Calculations on a neutral O vacancy (4-fold site) in monoclinic HfO2 (P21/c) (24-atom cell, Hf-rich) with WC (remark: doubtful: it includes the strain energy of another functional's geometry) yield a defect formation energy of 1.03 eV.
Calculations on the (0001) face of rhombohedral Bi (11.5 Å thick film) with DFT (LDA) yield a work function of 4.50 eV. Experimentally, Bi (α-As type, R-3m) has a work function of 4.3 eV.
With PET-OMat-S (machine-learned potential), we obtain for RhB (P63/mmc) an energy of formation of -0.37 eV per atom.
Calculations on a free-standing 2D crystal of BN (P-6m2, No. 187) (1-layer) with SCAN (remark: doubtful: it includes the strain energy of another functional's geometry) yield an energy of formation of -1.43 eV per atom.